Computed values

[HSE06 ΔSCF on r2SCAN+rVV10 geometries] amorphous HfO2 with 6.7 F atoms/nm², surface O atom (bonded to O and 3 Hf; 4.7 Å below the adsorbate-free surface's top heavy atom; one of 2 alike) beside reacted ClF3 (split into ClF2 (on Hf) and F (on Hf)), coverage 0.84 × 10¹⁴ cm⁻² (remark: its lab check passed, but had no case like this; one small patch, and a learned potential made the glass; the surface is metastable, as it has a lower form; other products may be lower; less sure, as electrons probably drifted into a level that the hole pulls down): O 1s BE (vs. E_vac of the adsorbate-free surface, one-point calibration to experiment) = 538.24 eV, ΔBE(O 1s) vs. the substrate peak = 2.61 eV
[r2SCAN ΔSCF on r2SCAN+rVV10 geometries] α-cristobalite SiO2(101) with 4.9 Q³ silanols/nm², surface O atom (bonded to Si, and to Si of the adsorbate; 0.1 Å above the adsorbate-free surface's top heavy atom) beside the adsorbed product of the step O-SiHCl2* + O3 → O-SiCl2(OOOH)* (earlier: SiHCl3 binds at O-H and loses Cl as HCl), coverage 0.61 × 10¹⁴ cm⁻² (remark: its lab check passed, but had no case like this; the product may have lower forms): O 1s BE (vs. E_vac of the adsorbate-free surface, one-point calibration to experiment) = 538.33 eV, ΔBE(O 1s) vs. the substrate peak = 0.35 eV, initial-state O 1s chemical shift referenced to the substrate signal = 0.38 eV, final-state contribution to the O 1s core-level shift relative to the substrate peak = -0.03 eV